In2Al3P3As2 (space group Imm2); LDA; hole effective mass (harmonic mean over directions): 0.205 m_e
SrGaTaO5 (space group C2/c); r²SCAN; hole effective mass (harmonic mean over directions): 2.567 m_e; median photon energy of the optical transitions: 8.996 eV
WMoS2Se2 (space group Pmc21), sheet, 1 layer; r2SCAN+D3(BJ); hole effective mass (harmonic mean over directions): 0.489 m_e
Sc2SbAsS6 (space group Pm); HSE06+D3(BJ); hole effective mass (harmonic mean over directions): 0.636 m_e; VRH shear modulus G: 23.36 GPa; polycrystalline Young's modulus (Hill): 59.53 GPa; Γ-point frequency of the computational cell's topmost phonon branch: 368.6 cm⁻¹; energy relative to the composition-weighted average of ScSbS3 and ScAsS3 in their P21/m forms: 7.146 meV per atom; νH: 0.274
BeZn4Se3Te2 (space group Imm2, no. 44); MS-PBEl; hole effective mass (harmonic mean over directions): 0.281 m_e
Mg2Zn3S4Te (space group R3m, no. 160); r²SCAN; hole effective mass (harmonic mean over directions): 0.425 m_e
Pb3ZnSSe3 (space group Amm2); LDA (remark: doubtful: the gap is so narrow that the bands may be inverted); hole effective mass (harmonic mean over directions): 0.123 m_e
Ag6AsPSe8 (space group Pm, no. 6); TASK; hole effective mass (harmonic mean over directions): 1.280 m_e